Computed values

With PBEsol, we obtain for Au substituting for Pd (next to 1 As) in V2Pd8As (P-1) (1 in 24) a ΔE_sub of 0.51 eV.
With r2SCAN, we obtain for mercury incorporated on the thallium sublattice (Hg_Tl) in cubic TlPdF3 (Pm-3m) (1-in-8 replacement) (remark: doubtful) a ΔE_sub of 2.10 eV.
Calculations on Cl substituting for S (next to 3 Mo) in TaMoS4 (P-6m2) (1 in 16) with r²SCAN+rVV10 (remark: doubtful: it includes the strain energy of another functional's geometry) yield a ΔE_sub of 0.57 eV.
With r²SCAN+SOC, we obtain for barium incorporated on the strontium sublattice (Ba_Sr) in tetragonal Sr2PdIn2Sn4 (I4/mmm) (1-in-8 replacement) a ΔE_sub of -0.24 eV.
Calculations on titanium incorporated on the lanthanum sublattice (Ti_La) in rhombohedral Ba2LaRuO6 (R-3) (1-in-4 replacement) with AM05 (remark: not the ground state; doubtful: it includes the strain energy of another functional's geometry) yield a ΔE_sub of 0.22 eV.
Calculations on silver incorporated on the zinc sublattice (Ag_Zn) in tetragonal ordered Mg0.5Cd0.25Zn0.25O (P-4m2) (1-in-8 replacement) with LDA (remark: doubtful: it includes the strain energy of another functional's geometry) yield a ΔE_sub of 4.02 eV.
Calculations on Y substituting for Hf in 1T-HfTe2 (P-3m1) (1 in 9) with r²SCAN+rVV10 (remark: doubtful) yield a ΔE_sub of -1.01 eV.
With PBEsol, we obtain for ruthenium incorporated on the zinc sublattice (Ru_Zn) in Zn2SiO4 phase II (1-in-16 replacement) a ΔE_sub of 5.25 eV.
With r²SCAN+rVV10, we obtain for tellurium incorporated on the iodine sublattice (Te_I) (site 1 of 2) in rhombohedral KScTl2I6 (R3) (1-in-18 replacement) a ΔE_sub of 2.16 eV.
With SevenNet-0 (machine-learned potential), we obtain for silver incorporated on the titanium sublattice (Ag_Ti) in tetragonal TiS2 (I4_1/amd) (1-in-8 replacement) a ΔE_sub of 4.98 eV.
Calculations on molybdenum incorporated on the titanium sublattice (Mo_Ti) in tetragonal LaTiAlGe2 (I-4m2) (1-in-5 replacement) with r²SCAN+D3(BJ)-ATM (remark: doubtful: it includes the strain energy of another functional's geometry) yield a ΔE_sub of 1.29 eV.
Calculations on iridium incorporated on the zinc sublattice (Ir_Zn) in Ti2ZnN MAX phase (1-in-8 replacement) with PBEsol yield a ΔE_sub of -0.31 eV.
Calculations on V substituting for Al (4-fold site) in rhombohedral Al4C3 (R-3m) (1 in 36) with AM05 (remark: doubtful: it includes the strain energy of another functional's geometry) yield a ΔE_sub of 1.62 eV.
With HSE06, we obtain for Ru substituting for Bi in Bi4Ge3O12 (I-43d) (1 in 8) (remark: doubtful: it includes the strain energy of another functional's geometry) a ΔE_sub of 2.70 eV.
With PBEsol+D3(BJ), we obtain for antimony incorporated on the tellurium sublattice (Sb_Te) (next to 3 Hg and 1 Zn) in monoclinic ordered Hg0.5Zn0.5S0.75Te0.25 (Pm) (1-in-4 replacement) (remark: doubtful: it includes the strain energy of another functional's geometry) a ΔE_sub of 0.71 eV.
With MACE-MPA-0+D3(BJ) (machine-learned potential), we obtain for cadmium incorporated on the bismuth sublattice (Cd_Bi) in cubic Bi2Pt2O7 (Fd-3m) (1-in-8 replacement) a ΔE_sub of 0.24 eV.
Calculations on cadmium incorporated on the indium sublattice (Cd_In) in orthorhombic InAu2Bi (Pmmn) (1-in-8 replacement) with SevenNet-l3i5 (machine-learned potential) yield a ΔE_sub of 0.20 eV.
Calculations on chlorine incorporated on the nitrogen sublattice (Cl_N) (next to 3 Nb and 3 Ta) in hexagonal TaNb2CN2 (P-6m2) (1-in-16 replacement) with MACE-MPA-0 (machine-learned potential) yield a ΔE_sub of 3.56 eV.
Calculations on scandium incorporated on the titanium sublattice (Sc_Ti) in monoclinic ordered SrHf0.5Ti0.5O3 (C2/m) (1-in-4 replacement) with r2SCAN yield a ΔE_sub of 2.17 eV.
With PET-OMat-S (machine-learned potential), we obtain for ruthenium incorporated on the rhodium sublattice (Ru_Rh) in rhombohedral La6RhCo (R-3) (1-in-4 replacement) a ΔE_sub of 0.72 eV.
Calculations on aluminum incorporated on the indium sublattice (Al_In) in tetragonal ordered CuIn0.5Ga0.5Te2 (I-42m) (1-in-4 replacement) with PET-OMAD-S+D3(BJ) (machine-learned potential) yield a ΔE_sub of -0.19 eV.
Calculations on Bi substituting for Zr (6-fold site) in Zr3Ge2SiN8 (Imm2) (1 in 6) with PBEsol yield a ΔE_sub of 6.76 eV.
Calculations on yttrium incorporated on the scandium sublattice (Y_Sc) in thortveitite-type Sc2Ge2O7 (1-in-6 replacement) with MACE-MPA-0 (machine-learned potential) yield a ΔE_sub of -0.50 eV.
With HSE06, we obtain for aluminum incorporated on the platinum sublattice (Al_Pt) (site 1 of 3) in rhombohedral Zr3Pt4 (R-3) (1-in-16 replacement) (remark: doubtful: it includes the strain energy of another functional's geometry) a ΔE_sub of 1.47 eV.
With PBEsol, we obtain for thallium incorporated on the indium sublattice (Tl_In) in tetragonal Rh3In (I4/mmm) (1-in-8 replacement) a ΔE_sub of 1.15 eV.
With HSE06, we obtain for tellurium incorporated on the arsenic sublattice (Te_As) (site 1 of 2) in orthorhombic ordered AlP0.5As0.5 (C222) (1-in-12 replacement) (remark: doubtful: it includes the strain energy of another functional's geometry) a ΔE_sub of 1.40 eV.
Calculations on vanadium incorporated on the titanium sublattice in tetragonal TiPd6In (P4/mmm) (1-in-4 replacement) with MACE-MPA-0 (machine-learned potential) yield a ΔE_sub of 1.57 eV.
Calculations on cobalt incorporated on the platinum sublattice (Co_Pt) in triclinic Ba6PtAs2 (P-1) (1-in-4 replacement) with r²SCAN+rVV10 (remark: doubtful: it includes the strain energy of another functional's geometry) yield a ΔE_sub of 3.72 eV.
Calculations on silver incorporated on the platinum sublattice (Ag_Pt) (8-fold site) in tetragonal YPt3As (I4mm) (1-in-15 replacement) with PET-OMat-S (machine-learned potential) yield a ΔE_sub of 1.10 eV.
Calculations on Ge substituting for Al in LaYGaAl (F-43m) (1 in 16) with PBEsol yield a ΔE_sub of -0.82 eV.
Calculations on Al substituting for In (site 2 of 3) in Ba2AgZn3In4 (C222) (1 in 12) with PET-MAD-S 1.6 (machine-learned potential) yield a ΔE_sub of 0.48 eV.
With MACE-MPA-0 (machine-learned potential), we obtain for silver incorporated on the ruthenium sublattice (Ag_Ru) (next to 8 Al, 2 Co, 1 Ni and 3 Ru) in orthorhombic Ru3CoNi2Al6 (Amm2) (1-in-6 replacement) a ΔE_sub of 1.33 eV.